F-43m CuI(110) on P42/mnm TiO2(110) by r2SCAN+rVV10 => work of interfacial separation 0.236 J/m2, minimum interfacial distance 2.00 Å, potential step due to the interface dipole -0.326 eV
monoclinic GeS₂ (001)/tetragonal Bi₂O₂Se (112) interface by r2SCAN+rVV10 => work of interfacial separation 0.320 J/m2, minimum interfacial distance 3.17 Å, potential step due to the interface dipole 0.149 eV
N-terminated MoN (112̄0) (δ-MoN structure) with a Re (0001) overlayer by r2SCAN+rVV10 => work of separation (WoS) 3.56 J/m2, adhesion work (no more than twice the surface energy of the metal) 3.56 J/m2, Young–Dupré contact angle 83.7 deg, interfacial separation 1.05 Å
orthorhombic As₂SO₆ (001)/orthorhombic SiS₂ (100) interface by r2SCAN+rVV10 => work of interfacial separation 0.112 J/m2, minimum interfacial distance 3.08 Å, potential step due to the interface dipole 0.0522 eV
cubic ThP (100)/cubic GaSb (100) interface, coincidence cell 2 by r2SCAN+rVV10 (remark: this method failed a lab check: work of separation) => work of interfacial separation 1.49 J/m2
P-4m2 Ga2AsP(100) [zincblende (110)] on Pm-3m KZnF3(110) by r2SCAN+rVV10 => work of interfacial separation 0.874 J/m2, minimum interfacial distance 1.96 Å, potential step due to the interface dipole -0.0519 eV
orthorhombic GeSe (001)/cubic HfPdSn (110) interface by r2SCAN+rVV10 => work of interfacial separation 1.66 J/m2, minimum interfacial distance 2.48 Å, potential step due to the interface dipole 0.0291 eV
hexagonal Ru (0001)/trigonal SiO₂ (011̄1) interface, coincidence cell 3 by r2SCAN+rVV10 (remark: this method failed a lab check: work of separation) => work of interfacial separation 1.53 J/m2
Pnma CaMnO3(010) on Fd-3m Si(100) by r2SCAN+rVV10 => work of interfacial separation 3.40 J/m2, minimum interfacial distance 1.66 Å, potential step due to the interface dipole 1.27 eV
I41/amd BaCu2O2(101) on I41/amd SrCu2O2(101), fit 2 by r2SCAN+rVV10 => work of interfacial separation 2.19 J/m2, minimum interfacial distance 1.82 Å, potential step due to the interface dipole -0.424 eV
hexagonal ZnO (101̄0)/orthorhombic Cu₂HgSiS₄ (110) interface by r2SCAN+rVV10 => work of interfacial separation 0.706 J/m2, minimum interfacial distance 1.99 Å, potential step due to the interface dipole 0.0592 eV
Pnma Ni2Si(100) on R-3m BaSiF6(10-10) by r2SCAN+rVV10 (remark: this method failed a lab check: work of separation) => work of interfacial separation 0.472 J/m2